Calculated properties

r²SCAN-D4//PBE0-D3(BJ) predicts that gaseous IrCl (remark: spin-orbit coupling is treated only roughly) has an E(BS singlet) − E(triplet) of 35.3 kJ mol⁻¹.
DFT (r2SCAN) gives an O atom (bonded to 1 In and 3 Zn; 3.41 Å from the defect) at an O vacancy (charge 0; the missing O was bonded to 2 In, 1 Ga and 1 Zn; nearest metals In at 1.8 Å, Zn at 1.9 Å, Ga at 2.2 Å, In at 2.7 Å and Zn at 3.2 Å) in amorphous InGaZnO4 (remark: such values missed their lab check; a learned potential made the glass) a ¹⁷O QCC (C_Q) of 3.58 MHz and an EFG asymmetry parameter η of 0.76.
DFT (r2SCAN) gives an In atom (bonded to 6 O at 2.09 to 2.27 Å) in amorphous InGaZnO_x (In/Ga/Zn molar ratio 2/2/1) (undefected host, quenched structure no. 5) (remark: such values missed their lab check, which had only other elements; a learned potential made the glass) a ¹¹⁵In nuclear quadrupole coupling constant (C_Q) of 157 MHz and an EFG asymmetry parameter η of 0.51.
DFT (PBEsol) gives wurtzite AlN alloyed with Be and Ge at 12.5% and 12.5% of the cation sites, respectively (cell and ions relaxed to zero stress, one Al36Be6Ge6N48 SQS cell, single ferroelectric domain) (remark: the same calculation in r2SCAN+rVV10 missed its lab check) a d33 piezoelectric coefficient of 5.1 pm/V, a d31 piezoelectric coefficient of -2.1 pm/V, a d15 piezoelectric coefficient of -2.8 pm/V and a substrate-clamped piezoelectric response d33,f along c of 3.90 pm/V.
CCSD(T)//ωB97X-D3(BJ) predicts that the gas-phase dissociative electron attachment e⁻ + B2Br4 → BBr2⁻ + BBr2 (parent molecule: diboron tetrabromide) (remark: not checked against measurements) has a thermochemical threshold at 0 K of 2.60 eV.
DFT (r2SCAN) predicts that the (Al(Hf)–F(O)) defect complex in o-hafnium oxide (Pca2_1, #29) (most stable geometry for each charge state) (remark: not checked against measurements) has a relaxation volume in charge state 0 of -1.8 Å^3, a rate of change of formation energy with (001) in-plane biaxial tensile strain at charge 0 of 39 meV/% and a slope of defect formation energy vs. axial tensile strain, uniaxial stress in the [100] direction, q = 0 of -25 meV/%.
RPBE gives MgAlSi (Pnma) (remark: not checked against measurements) a total Fermi surface area, summed over both spins of 21.6 Å⁻², an average carrier speed at the Fermi level of 9.19 ×10⁵ m/s and a N(E_F) of 0.293 states/(eV atom).
DFT (r2SCAN) gives Mo(Pb) in tetragonal lead titanate a Bader charge on Mo for defect charge state q = +4 of 2.80 e, a Bader charge on Mo for defect charge state q = +3 of 2.47 e and a Bader charge on Mo for defect charge state q = +2 of 2.27 e.
LC-ωPBE-D3(BJ)/SMD//B3LYP-D4 predicts that the aqueous cleavage of the Si-O bond of SiF3-OB(OH)3⁻ (a cluster model of borosilicate glass) by water (helped by H3PO4) (3 additional explicit water molecules, 1 M etchant, associative pathway, not the lowest path found) (remark: this method missed its lab check; rough, as a constrained structure stands in for a saddle) has an effective activation Gibbs energy at 25 °C (maximum rise above the lowest preceding minimum, reactants included) of 31.3 kJ mol⁻¹.
r²SCAN+rVV10//rev-vdW-DF2 predicts that SiH2F2* → SiH2F* + F* on the Si-terminated NiSi2(111) surface (remark: not checked against measurements) has a reaction energy at infinite separation of the adsorbed species of -0.72 eV.
HISS predicts that tungsten on the gallium site near the interface of a-Al2O3 on a-InGa3Zn2O8 (d_int = 6.3 Å (in a-InGa3Zn2O8, from interface #1)) (remark: one site in one model; shallow levels aren't counted; includes a wider rearrangement of the stack) has a q(E_F = E_VBM), a-InGa3Zn2O8 of 3 e and a stable charge state at the CBM of amorphous InGa3Zn2O8 of 1 e.
r²SCAN+rVV10//rev-vdW-DF2 gives the Ir(111) surface reaction AlH(N(CH3)3) → AlH + N(CH3)3 (all species adsorbed) (remark: the same calculation in rev-vdW-DF2 missed its lab check; a bond is so stretched that an adsorbate may be little more than its pieces; the barrier may be far too high, as the path may not begin at the reactant's lowest pose) a forward barrier E_a,fwd, referenced to the adsorbed reactant of 1.67 eV.